DFT results

MgLaScCd (space group F-43m), +1% uniaxial strain along [100] | r2SCAN+D3(BJ) | density of states N(E) averaged over approximately EF ± 0.2 eV: 1.111 states/eV per atom | ⟨vF⟩: 2.624 10⁵ m/s | energy relative to the unstrained structure: 0.438 meV per atom | uniaxial stress (tension positive): 0.586 GPa
NiAu₃ (space group P4/mmm, No. 123) | optB86b-vdW+SOC | density of states N(E) averaged over approximately EF ± 0.2 eV: 0.554 states/eV per atom
Al₂Ga₂P₂NSb (space group Pmm2, No. 25) | DFT-PBEsol | density of states N(E) averaged over approximately EF ± 0.2 eV: 0.114 states/eV per atom
CaHfP (space group P4/nmm, No. 129) | DFT (LDA) | density of states N(E) averaged over approximately EF ± 0.2 eV: 0.370 states/eV per atom
TiGaAl2 (space group I4/mmm), on the lattice of ZrGaAl2 | SCAN | density of states N(E) averaged over approximately EF ± 0.2 eV: 0.400 states/eV per atom | ⟨vF⟩: 5.408 10⁵ m/s
TiAl₂ (space group Cmmm, No. 65), +4.5% shear strain between [100] and [001] | DFT-HSE06 | density of states N(E) averaged over approximately EF ± 0.2 eV: 0.291 states/eV per atom | energy relative to the unstrained structure: 10.03 meV per atom | shear stress τ: 4.597 GPa
Ta₂HfMoP₄ (space group P3m1, No. 156), on the lattice of Ta2NbMoP4 | DFT-PBEsol | density of states N(E) averaged over approximately EF ± 0.2 eV: 0.270 states/eV per atom
Ta₂NbN₃ (space group Amm2, No. 38) | DFT (LDA) | density of states N(E) averaged over approximately EF ± 0.2 eV: 0.062 states/eV per atom
Sr₂ZnSi (space group Amm2, No. 38) | MS2 | density of states N(E) averaged over approximately EF ± 0.2 eV: 0.586 states/eV per atom | ⟨vF⟩: 2.509 10⁵ m/s
Zr₂InN (space group R3̄m, No. 166) | DFT (LDA) | density of states N(E) averaged over approximately EF ± 0.2 eV: 0.435 states/eV per atom | ⟨vF⟩: 3.673 10⁵ m/s
VIr₃ (space group P6₃/mmc, No. 194) | DFT (LDA) | density of states N(E) averaged over approximately EF ± 0.2 eV: 0.401 states/eV per atom
Y₂B (space group R3̄m, No. 166), on the lattice of Y2C | mBEEF | density of states N(E) averaged over approximately EF ± 0.2 eV: 1.631 states/eV per atom | ⟨vF⟩: 1.774 10⁵ m/s